Simulation summary

When chalcopyrite MgSiSb2 is calculated with PBE, the cell volume per atom is 31.0 Å³ per atom.
We ran MACE-MPA-0 (machine-learned potential) on hexagonal VBaSe3 (-3% biaxial strain parallel to (0001)) and found that its strain energy is 12.16 meV/atom and its avg. in-plane stress (+ = tension) is -2.797 GPa.
When In2Ga5As7 (space group R3m) is calculated with PET-OMAD-S (machine-learned potential), the cell volume per atom is 24.3 Å³ per atom.
We ran RPBE on Y2Mg3As4 (space group #215) (+1.5% biaxial strain parallel to (001)) and found that its cell volume per atom is 30.7 Å³ per atom.
We ran PBE0@PBE on gamma-P3N5 (space group Imm2) (-1.2% biaxial strain in the (001) plane) and found that its calculated E_gap is 4.83 eV. When P3N5 (amorphous) is measured, the optical gap is 5.1 eV (film, approximate value).
When spinel manganese(IV) oxide is calculated with LDA, the magnetization M is 0.99 Bohr magnetons per atom.
When SnPbSc2O6 (space group #148) is calculated with PBE, the lowest zone-centre optic mode frequency (negative when imaginary) is 53.63 1/cm, the average high-frequency dielectric constant is 4.914, the mean long-wavelength refractive index is 2.217 and the birefringence Δn (ne − no) is -0.190.
We ran PBEsol on Na2SnWO6 (space group R-3) (+1.5% biaxial strain in the (0001) plane) and found that its cell parameter a is 5.572 Å, its length of lattice vector c is 13.39 Å, its crystal density is 6.151 g cm⁻³, its average nearest-neighbor distance is 2.036 Å, its shortest Na–neighbor distance in the first coordination shell is 2.416 Å and its longest Na bond length in the first coordination shell is 2.416 Å.